DFT results

MnScRuO6 (P312) was studied in DFT-r2SCAN, where its D_calc equals 5.11 g cm⁻³, its energy relative to competing phases equals -4 meV/atom and its cohesive energy equals 5.56 eV/atom. Sb4Se3SI4 (Pm, #6) was studied in optB86b-vdW, where its net magnetization equals 0.0 μB per atom. the thallium silver indium telluride Tl2Ag3InTe4 (Pmn21, #31) was studied in r2SCAN+rVV10, where its atomic volume equals 30 Å³/atom. Within r2SCAN+rVV10, intermetallic PdTl2Pb (I4/mcm, #140) is found to have an atomic volume of 25 Å³/atom.